| formula | symmetry | case | theory | remark | result |
|---|---|---|---|---|---|
| monoclinic HfSn3O8 | P2, No. 3 | N-on-O substitution (site 4 of 4), 1 of 16 replaced | PBEsol | - | net spin magnetic moment per cell 1 μB; largest local magnetic moment (spin contribution) 0.699 μB |
| trigonal Nb4Mo5 | P-3m1, No. 164 | Ti-on-Nb substitution (next to 8 Mo and 6 Nb), 1 of 16 replaced | r2SCAN | - | lattice parameter along the a axis 4.527 Å; length of lattice vector c 8.377 Å; doped-site bond distance d_avg, averaged over the 14 nearest neighbours 2.962 Å; relative variation of the volume per atom -0.347 % |
| InGeBr3 | P-1 | neutral In vacancy, 30-atom cell, from the pure elements | AM05 | doubtful: it includes the strain energy of another functional's geometry | formation energy E_f 0.70 eV |
| orthorhombic NiTi2O5 | Cmcm, No. 63 | (001) surface plane, thickness t = 9.8 Å | HSE06 | - | avg. NN distance r_NN 1.833 Å; z_max − z_min of the slab's atomic positions 8.858 Å; shortest interatomic distance 1.659 Å |
| monoclinic Pt2NiCuAl6 | Cm, No. 8 | Zn-on-Pt substitution (next to 8 Al, 2 Cu and 1 Pt), 1 of 6 replaced | HSE06 | doubtful | substitution energy E_sub 3.24 eV |
| Cu4BiP10 | R3m | neutral Bi-on-Cu antisite (3-fold site), 30-atom cell, from the pure elements | HSE06 | doubtful: it includes the strain energy of another functional's geometry | formation energy E_f 2.30 eV |
| Sn3As2S6 | P-3 | - | PBEsol | - | heat of formation -0.28 eV atom⁻¹ |
| trigonal GdPdIn | P31m, No. 157 | - | PBEsol | - | D(E) averaged from about 0.4 eV below to about 0.4 eV above E_F 0.766 states/eV per atom; spin polarization near the Fermi level -17.08 %; largest local magnetic moment (spin contribution) 7.026 μB |
| beta-vanadium pentoxide | - | Br-on-O substitution (site 5 of 5), 1 of 20 replaced | LDA | doubtful | net spin magnetic moment per cell 0.183 μB; largest local magnetic moment (spin contribution) 0.144 μB |
| CsCdAs | P4/nmm | (100) surface, 13.8 Å film | MS1 | - | valence band maximum below the vacuum level 2.76 eV |
| tetragonal Mg5LaY2 | I4/mmm, No. 139 | (100) surface plane, thickness t = 5.3 Å | PBEsol | - | surface energy per unit area 0.94 J/m² |
| tetragonal TiTaIr2Co4 | P4mm, No. 99 | - | r2SCAN | - | lattice parameter along the a axis 3.726 Å; length of lattice vector c 7.241 Å |
| tetragonal Ca8BiSb5 | I-4, No. 82 | neutral antisite Bi on the Ca sublattice (site 2 of 2), 28-atom supercell, referenced to the pure elements | HSE06 | doubtful: it includes the strain energy of another functional's geometry | formation energy E_f 1.74 eV |
| Ti2Ru3Ga | P-3m1 | (10-10) surface, 11.1 Å film | rev-vdW-DF2 | - | work function Φ 4.37 eV |
| tetragonal IrCuIn4 | P4/mmm, No. 123 | neutral missing Cu atom, 24-atom supercell | SOGGA | - | D(E) averaged from about 0.4 eV below to about 0.4 eV above E_F 0.461 states/eV per atom |
| hcp Y | P63/mmc | Sc substituting for Y, 1 in 36 | PBEsol | - | substitution energy E_sub 0.11 eV |